First-principles data

scalar-relativistic CCSD(T) predicts that an isolated pair of neutral K and Ta atoms (lowest electronic state found, relative to the separate atoms) (remark: not checked against measurements; lacks spin-orbit coupling, which matters here) has an interatomic potential energy U(r) at r = 1 Å of 144.7 eV, an interatomic potential energy U(r) at r = 1.1 Å of 95.10 eV, an interatomic potential energy U(r) at r = 1.2 Å of 63.80 eV, an interatomic potential energy U(r) at r = 1.3 Å of 43.14 eV, an interatomic potential energy U(r) at r = 1.4 Å of 29.35 eV and an interatomic potential energy U(r) at r = 1.5 Å of 20.00 eV.
r2SCAN ΔSCF gives the O atom (of those within 4 Å) whose 1s level changes most at an O vacancy holding one H (charge +1) in amorphous phase of In-Ga-Zn-O with 1:1:4 cation stoichiometry (remark: not checked against measurements; a learned potential made the glass; without the cell's charged background, about 0.2 eV higher per unit of positive charge; some sites include a lasting rearrangement of the glass) a mean O 1s core-level binding-energy shift over 12 sites (relative to the O mean in the defect-free film) of 0.23 eV, a XPS binding-energy shift of O 1s from the oxygen average in the defect-free film (lowest value among 12 sites) of -0.80 eV, an O 1s BE shift vs. the defect-free film's O mean (highest of 12 sites) of 0.76 eV, an O 1s core-level binding energy shift relative to the O average in the defect-free film, averaged over the 3 sites bonded to 1 Ga and 3 Zn of 0.22 eV, an O 1s core-level binding energy shift relative to the O average in the defect-free film, averaged over the 3 sites bonded to 2 In and 2 Zn of 0.45 eV and a mean O 1s core-level binding-energy shift over the 3 sites bonded to 4 Zn (relative to the O mean in the defect-free film) of 0.22 eV.
r2SCAN+rVV10//rev-vdW-DF2 gives gaseous TiC9ClH21O3 in the saturated vapor over solid Ti2(OiPr)6Cl2 (molecular crystal, space group P43212, 4 formula units per primitive cell) (remark: the same calculation in rev-vdW-DF2 missed its lab check on differences between like compounds; melting and decomposition are ignored; a very soft mode may overstate the entropy and pressure) a mole fraction in the saturated vapor at a total pressure of 1 Torr of 1.
B2GP-PLYP-D3(BJ)//ωB97X-D3(BJ) predicts that the gas-phase dissociation Ru(allyl)(CO) → Ru(allyl) + CO (remark: not checked against measurements) has a bond dissociation energy D_0 of 2.31 eV.
CCSD(T) with measured sublimation enthalpies and rev-vdW-DF2's formation energy of the solid gives the reaction NiCp2(g) + SiH3N(CH3)2(g) → NiSi(s) + 2 CpH(g) + CH3NCH2(g) + H2(g) a heat of reaction at 298 K (ΔH) of -0.06 eV.
a mean-field microkinetic model on r2SCAN+rVV10//rev-vdW-DF2 (worse than guessing on published processes) gives the thermal ALD cycle for Al<sub>3</sub>Ta on the Al-terminated (110) face of Al<sub>3</sub>Ta with TaI<sub>5</sub> in the first half-cycle and AlH<sub>3</sub>(N(CH<sub>3</sub>)<sub>3</sub>) in the second (doses: 10 Pa for 2 s then 100 Pa for 10 s, with 5 s purges) (remark: this model missed its lab check; growth from the precursor alone may be false; some by-products' volatility is assumed; saturation is unsure, as dense layers rebuild the surface; no growth of Al3Ta; that may be false, as this functional puts deposition too far uphill) a net Al atom uptake per ALD cycle at 100 °C of 0.00 atoms/nm² and a net Ta atom uptake per ALD cycle at 100 °C of 0.00 atoms/nm².
scalar-relativistic r2SCAN predicts that an isolated pair of neutral Si and Pt atoms (lowest electronic state found, relative to the separate atoms) (remark: not checked against measurements) has an interatomic potential energy U(r) at r = 0.6 Å of 863.6 eV, an interatomic potential energy U(r) at r = 0.7 Å of 510.3 eV and an interatomic potential energy U(r) at r = 0.8 Å of 312.9 eV.
HSE06 on r2SCAN geometries predicts that an In atom (neighbours O at 2.05, 2.09, 2.13 and 2.26 Å; nearest metal Ga at 3.19 Å; 2.76 Å from the defect) at an O vacancy (charge +2; the missing O was bonded to 1 In and 2 Ga; nearest metals Ga at 2.4 Å, Zn at 2.7 Å, Ga at 2.7 Å, In at 2.8 Å and Zn at 2.8 Å) in InGaZnO<sub>4</sub> (amorphous, quench rate = 3 K/ps) (remark: such values missed their lab check, which had only other elements; a learned potential made the glass; the sign means little, as η is near 1) has a ¹¹⁵In NMR quadrupolar coupling parameter C_Q of 293 MHz and an asymmetry parameter of the nuclear quadrupole interaction of 0.99.